* am-SiO₂ with a surface OH concentration of 4.1 per nm², C atom (in a molecule with no bond to the surface; bonded to 3 H and O) of intact adsorbed SiMe3(OMe), θ = 0.69 nm⁻²: HSE06 ΔSCF on r2SCAN+rVV10 geometries (remark: not checked against measurements; one small patch, and a learned potential made the glass; the surface is metastable, as it has a lower form) core-level C 1s binding-energy shift (relative to C bonded to 3 H and O in gaseous SiMe3(OMe)) -0.39 eV